Simulation summary

Task: estimate the BEEF-vdW result for TaRh (P4/mmm) (on the lattice of TaPt).
Answer: frequency of the lowest Γ-point optical mode (negative values denote imaginary frequencies) 117.9 1/cm

Task: estimate the LDA result for ordered Hf0.5Zr0.5S2 (#12) (under uniaxial strain of -1.5% in the [010] direction).
Answer: elastic strain energy 2.193 meV atom⁻¹ and uniaxial stress (tension positive) -2.202 GPa

Task: estimate the r2SCAN result for Si5C (#156) (lattice fixed to that of Ge5C).
Answer: near-Fermi-level density of states (DOS, window half-width ≈ 0.2 eV) 0.050 states/eV per atom

Task: estimate the r2SCAN result for Cu2InGaSe2S2 (Fmm2).
Answer: mean atomic volume 21.4 A^3/atom

Q: What does PBEsol give for NaLi2WO3F3 (R3)?
A: The conduction-band effective mass is 4.52 m0.

Q: What does LDA give for IrCuAl2 intermetallic (#225)?
A: The near-Fermi-level density of states (DOS, window half-width ≈ 0.2 eV) is 0.354 states/eV per atom, the average Fermi velocity is 8.258 10⁵ m/s, the Voigt–Reuss–Hill shear modulus is 51.83 GPa, the Hill-averaged Young's modulus is 142.9 GPa, the elastic tensor component C11 is 215.2 GPa and the elastic tensor component C12 is 185.7 GPa.

Task: estimate the revTPSS result for RbYRuH6 (F-43m).
Answer: conduction-band effective mass 0.87 m0

Task: estimate the HSE06 result for Y5Zn intermetallic (#123).
Answer: mean atomic volume 30.4 A^3/atom

Q: What does HSE06 give for Nb4CN3 (Cmm2)?
A: The calculated band gap Eg is 0.00 eV.

Task: estimate the r²SCAN+rVV10 result for ordered TiS1.25Se0.75 (#6) (lattice fixed to that of Zr4S5Se3).
Answer: frequency of the lowest Γ-point optical mode (negative values denote imaginary frequencies) -68.68 1/cm

Task: estimate the HSE06 result for tungsten niobium silicide (W2NbSi6) (#69).
Answer: near-Fermi-level density of states (DOS, window half-width ≈ 0.2 eV) 0.225 states/eV per atom

Task: estimate the PET-OMAD-S+D3(BJ) (machine-learned potential) result for cesium magnesium cadmium arsenide (CsMg2Cd2As3) (#47) (remark: without LO-TO splitting).
Answer: highest-frequency Γ mode without LO–TO splitting 273 1/cm